Simulation summary

compound, symmetry, case, functional, remark, energy of formation [eV]
InGaNAs, Cm, "neutral Ga-on-In antisite (next to 1 As and 3 N), 32-atom cell, from the pure elements", DFT (r2SCAN), -, 0.10
W₃GaAl₃Ge₂, C2, "neutral Cᵢ defect, 27-site supercell, all Δμ = 0 relative to the elemental phases", DFT (r2SCAN), -, 2.23
Ga₃NAs₂, Pmm2, "neutral V_N defect, 24-site supercell, all Δμ = 0 relative to the elemental phases", DFT (LDA), doubtful: it includes the strain energy of another functional's geometry, 1.69
TiMo₇, P4/mmm, "neutral Mo_Ti defect, 32-atom supercell, Ti-rich conditions", SG4, doubtful: it includes the strain energy of another functional's geometry, 0.65
Mg2Pt4AlSi3, P-4m2, "neutral Pt-on-Mg antisite, 40-atom cell, from the pure elements", MACE-MPA-0 (machine-learned potential), -, 0.60
Y2Pt4GeSi3, P-4m2, "neutral Si vacancy (4-fold site), 30-atom cell, from the pure elements", SCAN+rVV10, doubtful: it includes the strain energy of another functional's geometry, 1.53
Sc₄PdZnAl₂, R-3m, "neutral V_Zn defect, 32-site supercell, all Δμ = 0 relative to the elemental phases", PET-MAD-S 1.6 (machine-learned potential), -, 1.73
Ba₂Pd₃Ga₄Sn, C222, "neutral V_Pd defect (5-fold site), 30-site supercell, all Δμ = 0 relative to the elemental phases", DFT (r2SCAN), -, 1.67
HfSnO₄, Cmmm, "neutral Oᵢ defect, 48-site supercell, all Δμ = 0 relative to the elemental phases", MACE-MPA-0+D3(BJ) (machine-learned potential), -, 1.73
YGeBi, Cmcm, "neutral Y_Bi defect, 30-site supercell, all Δμ = 0 relative to the elemental phases", DFT (PBEsol), doubtful, -0.04
Y₅Ir₄Pd, P4/mmm, "neutral V_Ir defect (site 1 of 2), 40-site supercell, all Δμ = 0 relative to the elemental phases", PET-MAD-S 1.6 (machine-learned potential), -, 1.27
Ti₃CrN₄, Pmmm, "neutral V_Ti defect (site 1 of 2), 32-site supercell, all Δμ = 0 relative to the elemental phases", hybrid DFT (HSE06), doubtful: it includes the strain energy of another functional's geometry, 3.41